formula, system, theory, remark, log10 of the forward rate constant in s⁻¹ (200 °C), log10 of the forward rate constant in s⁻¹ (300 °C), log10 of the forward rate constant in s⁻¹ (400 °C), "log10 of the backward rate constant in s⁻¹ (300 °C, per site at unit coverages)"
the reaction N2H4* → 2 NH2* on Mo(110) precovered with 8.9 Cl per nm², 1.12 nm² cell, harmonic transition-state theory on rev-vdW-DF2, "this method missed its lab check on clean surfaces' barriers; the layer rearranges into a higher form than its reference, and a lower one may exist", 6.7, 7.9, 8.8, -8.0
Ru–acac bond cleavage on Ru(10-11) (Ru(acac)(CO)2* → Ru(CO)2* + acac*), acac: acetylacetonate, harmonic transition-state theory on rev-vdW-DF2, this method missed its lab check on barriers, -0.9, 1.4, 3.0, -2.3
BHF(ads) → BH(ads) + F(ads) on the Ir(111) surface, -, harmonic transition-state theory on r2SCAN+rVV10//rev-vdW-DF2, "the same calculation in rev-vdW-DF2 missed its lab check on barriers; only an estimate, as no saddle converged", 4.0, 5.4, 6.4, 9.4
CH3N(ads) → CH3(ads) + N(ads) on the Rh(111) surface, -, harmonic transition-state theory on optB88-vdW//rev-vdW-DF2, the same calculation in rev-vdW-DF2 missed its lab check on barriers, -3.5, -0.5, 1.5, 2.4